DFT results

compound; symmetry; system; theory; result
trigonal Mo3 S7 Te1 Ti1; P3m1; Sc(Mo) center (site 3 of 3), 1/9 substitution; r2SCAN+rVV10; "N(E) within ~0.4 eV of E_F 0.296 states/eV per atom; spin polarization near the Fermi level 25.27 %; net spin magnetic moment per cell 1.817 μB; maximum site-projected spin moment 0.447 μB"
monoclinic Co1 Fe3 Ir4 Zr4; P2/m; -; PBEsol; "N(E) within ~0.4 eV of E_F 1.065 states/eV per atom; spin polarization near the Fermi level -12.90 %; maximum site-projected spin moment 1.901 μB; enthalpy of mixing ΔH_mix from the Imma end members ZrIrCo and ZrIrFe 1.771 meV per atom"
tetragonal Pd1 Pt14 W1; P4/mmm; Pd(Pt)[0] center (site 3 of 5), 32-atom simulation cell; r2SCAN+SOC; N(E) within ~0.4 eV of E_F 1.098 states/eV per atom
tetragonal Hf1 Pd2 Zr3; P4mm; -; HSE06; "N(E) within ~0.4 eV of E_F 0.561 states/eV per atom; polycrystalline shear modulus in the Voigt-Reuss-Hill approximation 56.38 GPa; Young's modulus (Voigt–Reuss–Hill average) 148.1 GPa; elastic stiffness coefficient c11 227.7 GPa; elastic stiffness coefficient c12 78.51 GPa; elastic stiffness coefficient c13 106.4 GPa"